[ωB97M-V//ωB97X-D3(BJ)] Br⁻ formation from gaseous GeFBr2 by electron-induced ion-pair dissociation, leaving GeFBr⁺ (remark: not checked against measurements): minimum energy thermochemically required for the reaction at 0 K = 8.32 eV
[vdW-DF2] Cl2 on the bare tungsten (110) surface, coverage 0.88 per nm², reacted: split into 2 × Cl (on W), 1 Cl-Cl bond opened (remark: the same calculation in r2SCAN+rVV10 missed its lab check): ΔE_ads, reactive, from the gas phase (exothermic < 0) = -5.02 eV
[RPBE//rev-vdW-DF2] atomic Cl adsorbed on Ir(111) precovered with 5.8 I per nm², 1.03 nm² cell (remark: the same calculation in rev-vdW-DF2 missed its lab check on clean surfaces): adsorption energy, with more negative values meaning stronger binding = -2.36 eV, ΔE_ads relative to the clean surface (positive = weaker adsorption) = 0.20 eV
[r2SCAN + Landauer transport] Ti at the Σ5 (310)[001] symmetric tilt grain boundary in bcc Mo, solute in place of Mo, solute density per area 3.19 nm⁻² (remark: this method missed its lab check on pure metals' clean boundaries; the solute hardly binds there; the solute's site lies off the boundary plane; may not be converged): change in specific resistance relative to the clean grain boundary = 0.127 fΩ m², resistance–area product (RA) = 0.796 fΩ m², mean probability of electron backscattering at the interface = 49.4 %, Landauer conductance divided by cross-sectional area = 0.6209 ×10¹⁵ S/m²
[r2SCAN+rVV10] Si(100)-(2×1), with one H on each dimer atom, band of the bend of CH bonded to two C and Hf (mixed with the rock of CH3 bonded to N; the 3rd highest in wavenumber of 6 such; 2 modes per cell) at the reacting site after the step Si-H* + HfCp(NMe2)3 → Si-Hf(C5H5)(NMe2)2* + HNMe2, 1.2 nm² cell (remark: the product may have lower forms): intensity-weighted mean harmonic frequency = 1075 cm⁻¹
[transition-state theory on optB88-vdW//r2SCAN+rVV10] clean TiN(100) surface, reaction [C5H4N]* + Ru(dmbd)(CO)3 → [C5H4N]Ru(dmbd)(CO)2* + CO (Ru(dmbd)(CO)3 = tricarbonyl(2,3-dimethylbutadiene)ruthenium) at a full inhibitor layer of pyridine (bound by pyridine → C5H4N* + ½ H2; 4.5 per nm²), cell footprint 1.78 nm², gas pressure set to 10 Pa (remark: not checked against measurements; a structure isn't fully relaxed; from a constrained structure, not a true saddle; its electronic state is in doubt; the final products' energy is unknown; with estimated vibrations): log10 of the site-normalized net reaction rate in s⁻¹ at 150 °C, with competing channels neglected = -70.3, log10 of the site-normalized net reaction rate in s⁻¹ at 250 °C, with competing channels neglected = -57.5, log10 of the site-normalized net reaction rate in s⁻¹ at 350 °C, with competing channels neglected = -48.8
[r2SCAN] amorphous oxide with a metal composition of In:Ga:Zn = 10:1:1, O atom (bonded to 3 In; 3.57 Å from the defect) at interstitial H (charge -1; as a hydroxyl; nearest metals In at 2.4 Å, In at 2.5 Å, In at 2.6 Å, In at 2.9 Å and In at 3.1 Å) (remark: such values missed their lab check; a learned potential made the glass; it may ionize in a larger cell; metals trap two of the electrons, and in HSE06 such forms are almost never as stable as charge +1): NQCC C_Q for ¹⁷O = 5.13 MHz, η (EFG) = 0.26
[scalar-relativistic LDA] an isolated pair of neutral Mn and Rb atoms, lowest electronic state found, spin-unrestricted (remark: unlike r2SCAN's): net number of unpaired spins at a separation of 0.35 Å = 2, net number of unpaired spins at a separation of 1.4 Å = 2, net number of unpaired spins at a separation of 3.25 Å = 4
[r2SCAN with HSE06 band edges] zinc-blende AlAs, F-on-As substitution (remark: such peaks were too low in GaN): free-to-bound emission peak (radiative electron capture, initial q = +2) = 0.78 eV
[optB88-vdW//rev-vdW-DF2] CHCHCHC(ads) → CHCHCC(ads) + H(ads) on Si-terminated CoSi2(111) (remark: the same calculation in rev-vdW-DF2 missed its lab check): E_TS − E_IS, with the adsorbed reactant as initial state = 1.54 eV
[rev-vdW-DF2] reaction RuO(dmbd)* → Ru(dmbd)* + O* on Ru(10-15), dmbd: 2,3-dimethylbutadiene (remark: the barrier may be too low, as DFT didn't follow the whole path): d(Ru–O) at the transition state for the bond being cleaved = 2.44 Å, modulus of the imaginary harmonic frequency of the transition structure on a rigid slab = 136 cm⁻¹, Bader charge on the adsorbate in the transition state (net) = -0.89 e, ZPE(TS) − ZPE(reactant state) = 0.01 eV
[G0W0@r2SCAN + r2SCAN relaxation energies] cassiterite (SnO2), interstitial Ta (remark: a lower state may be missing; spin-orbit coupling matters here, and is left out; less sure for a partly filled d or f shell; an unsure finite-size correction; the host's gap may be too narrow; not converged with the cell's size; not checked against measurements): (+5/+3) level relative to the valence band maximum = 2.26 eV
[r2SCAN+rVV10] Be-doped antipolar orthorhombic Pbca Hf0.5Zr0.5O2 with 3.12% Be on the cation sites and 1.56% charge-compensating O vacancies on the O sites, zero stress, one Zr16Hf15BeO63 special quasirandom structure (SQS): volume/cation = 33.30 Å³
[B2GP-PLYP-D3(BJ)//ωB97X-D3(BJ)] gaseous HfCl2(OtBu), name: (tert-butoxo)dichlorohafnium (remark: not checked against measurements): ionisation energy (vertical) = 7.16 eV, AIE = 6.87 eV, vertical EA = 0.90 eV, electron affinity E(optimized neutral) − E(optimized anion) = 0.93 eV, anion VDE = 1.03 eV
[DD-r2SCAN] monoclinic ZrO2, S-on-O substitution, O sublattice position coordinated by 3 Zr atoms, mean separation 2.09 Å, total spin magnetization 0 μB (charge state +6), 1 μB (charge state +5), metastable state of the +5 defect (remark: it has rearranged away from the named sites; one charge is never the lowest (negative U); an unsure charge correction; the host also self-traps holes; such values missed their lab check): emission linewidth at 0 K for hole capture by the +5 charge state = 0.56 eV
[HSE06 ΔSCF on r2SCAN geometries] amorphous In-Ga-Zn oxide (In:Ga:Zn = 1:2:1), O atom (neighbours In at 2.07 Å (which has 6 O), In at 2.09 Å (6 O), In at 2.12 Å (5 O)), defect-free, quenched sample 1 (remark: not checked against measurements; a learned potential made the glass): O 1s core-level binding energy shift relative to the O average in the defect-free film = -0.86 eV
[transition-state theory on HSE06-D3(BJ)//r2SCAN+rVV10] a-Si3N4 with 4.3 NH2/nm² and 4.3 NH/nm², reaction [C2H3O2]* + Ru(EtCp)2 → EtCp* + [C2H3O2]Ru(EtCp) (Ru(EtCp)2 = bis(ethylcyclopentadienyl)ruthenium) at a full inhibitor layer of acetic acid (bound by AcOH + NH2* → C2H3O2* + NH3; 4.3 per nm²), less one molecule per cell,, cell footprint 1.16 nm², gas pressure set to 10 Pa (remark: not checked against measurements; from a constrained structure, not a true saddle; its edge-sharing tetrahedra may be unusually reactive; one patch of a glass that a learned potential made; the final products' energy is unknown; the slab has a lower form; with estimated vibrations): log10 of the site-normalized net reaction rate in s⁻¹ at 150 °C, with competing channels neglected = -55.6, log10 of the site-normalized net reaction rate in s⁻¹ at 250 °C, with competing channels neglected = -45.2, log10 of the site-normalized net reaction rate in s⁻¹ at 350 °C, with competing channels neglected = -38.2
[r2SCAN] a-InZnO (In:Zn = 5:1), In atom (bonded to 5 O; to 6 O without the defect; 2.69 Å from the defect) at interstitial H (charge -1; as a hydroxyl; nearest metals Zn at 2.4 Å, Zn at 2.5 Å, In at 2.7 Å, In at 2.7 Å and In at 3.5 Å) (remark: not checked against measurements; a learned potential made the glass; it may ionize in a larger cell; metals trap two of the electrons, and in HSE06 such forms are almost never as stable as charge +1; includes a lasting rearrangement of the glass; without the cell's charged background, about 0.2 eV higher per unit of positive charge; with the core hole its sign may differ): initial-state ΔBE(In 1s) vs. the In mean in the defect-free film = 0.02 eV, initial-state indium 1s core-electron binding energy minus that of the same atom without the defect = 0.10 eV
[r2SCAN+rVV10 on rescaled rev-vdW-DF2 geometries] B-substituted CoAl(110) (one Al replaced in the terminating Al/Co plane) (remark: the same calculation in rev-vdW-DF2 missed its lab check on pure metals; the slab may have a lower magnetic state): substitutional impurity formation energy (μ_B set by gaseous BH3 minus 3/2 H2, μ_Al by bulk solid Al) = 0.76 eV, E_seg (vs. equivalent site 4.1 Å deep, negative when this site is preferred) = -0.32 eV
[RPBE//rev-vdW-DF2] *C2H2 → *CHC + *H over Pt(111) (remark: not checked against measurements): energy of reaction with all species adsorbed separately = 0.79 eV
[harmonic transition-state theory on rev-vdW-DF2] TaCl5* + AlH2* → TaCl4* + AlH2Cl* on Al3Ta(110) (Al termination) (remark: this method missed its lab check on barriers; the program warned about an electronic state): log10 of the site-normalized backward rate constant in s⁻¹ at unit coverages, 300 °C = -1.2
[r2SCAN] wurtzite BeO in P6_3mc, hexagonal, Mg-on-Be substitution, in the q = -2 charge state: off-centre shift of magnesium relative to the lattice site = 0.16 Å
[PBEsol on HSE06 geometries] pseudomorphic GaP on Si(001), mean line of the regular Si atoms inside the Si in a stack (remark: one small model of the interface; the frozen core made Si's shifts 12% too large in test molecules): SD of the initial-state Si 2p CLS over atomic sites = 0.02 eV
[rev-vdW-DF2] hydroxylated α-Al2O3(0001) surface with 15.3 bridging OH groups per nm², ordered monolayer of the aminosilane C15H35NSi (O-H* + R-SiMe2(NMe2) → O-SiMe2R* + HNMe2, R = undecyl), 2-molecule cell, 3.41 molecules/nm²: n(gauche) for the tail bonds = 1 per cell, average number of bonds to the surface = 1 per molecule, average adsorbate–substrate bond length d(Si–O) = 1.68 Å
[PBE0-D3(BJ) on r2SCAN+rVV10 geometries] amorphous SiOₓ with x = 1.75 (modelled as Si40O70), reaction Si-Si + HF → Si-F + H-Si of one molecule with one Si-Si bond, at one 2.29 Å bond picked for a low transition state, with the attacked Si bonded to 3 O and 1 Si, and the leaving Si to 3 O and 1 Si at angles of 100°, 109° and 120° to the bond (remark: not checked against measurements; the glass is a bond-switching model): energy of the molecular precursor state relative to the gas-phase molecule plus the empty glass = 0.26 eV
[HSE06-D3(BJ)//r2SCAN+rVV10] pristine MgO(100), etch step *OH + *OH → *O + H2O(g) (H2O forming from OH and a neighbouring OH; once the site has reacted with 2 HBr), 1.41 nm² surface cell (remark: the initial surface may have a lower form): theoretical electronic gap of the starting thin slab model, counting surface states = 4.34 eV, slab valence band maximum (VBM) including surface states, relative to vacuum, before reaction = -7.30 eV, pre-reaction lowest unoccupied energy level of the slab with respect to vacuum = -2.96 eV
[PBE0-D3(BJ)//ωB97X-D3(BJ)] gaseous RhCp(CO), name: carbonyl(cyclopentadienyl)rhodium (remark: not checked against measurements): anion VDE = 1.77 eV
[rev-vdW-DF2] CH3CCCCH2 adsorbed on CsCl-type RuSi(110) with Ru/Si termination: d(C_ads–Ru_surf), shortest = 2.10 Å, d(C_ads–Si_surf), shortest = 1.88 Å, r_max(C–C), adsorbate-internal bonds = 1.51 Å
[transition-state theory on ωB97M(2)//PBE0-D3(BJ)] gas-phase reaction ZnMe(NiPr2) → ZnMe(NHiPr) + propene (remark: not checked against measurements): log10 k_uni (s⁻¹) in the high-pressure limit at 200 °C = -15.9, log10 k_uni (s⁻¹) in the high-pressure limit at 300 °C = -10.8, log10 k_uni (s⁻¹) in the high-pressure limit at 400 °C = -7.2
[r2SCAN on r2SCAN+rVV10 geometries] bare InP(110), Ga atom (in C2H6Ga; bonded to 2 C, and to P of the surface) of reacted GaMe3 (split into C2H6Ga (on P) and CH3 (on In)), coverage 0.68 per nm² (remark: other products may be lower): ground-state partial charge on Ga from Bader analysis = 1.11 e, QTAIM charge of Ga in the presence of the core hole, including the hole's charge = 1.22 e, gain in QTAIM electron population of the adsorbate due to the core hole (exaggerates the charge transfer) = 0.53
[ωB97M-V/C-PCM//B3LYP-D4] aqueous Si(OSiH3)F2-OSiH3 + H3PO4 + H3O⁺ reaction (Si–O cleavage, SiO2 cluster model), 3 additional explicit water molecules, 1 M preassociated etchant, associative pathway (remark: this method missed its lab check; the change with temperature is unreliable): log10 of the reaction rate per bond in 1/s from the Eyring equation at 80 °C with the preassociated etchant complex at 1 M = -0.8, log10 of the reaction rate per bond in 1/s from the Eyring equation at 160 °C with the preassociated etchant complex at 1 M = -0.2
[rev-vdW-DF2 on r2SCAN+rVV10 geometries] single chlorine atom on a pristine suspended single-layer 1H-WS2 membrane (remark: barely checked against measurements): E_ads at the preferred site (vs. isolated atom, > 0 if bound) = 0.96 eV, energy relative to ½ Cl2 (at its deepest site) = 0.45 eV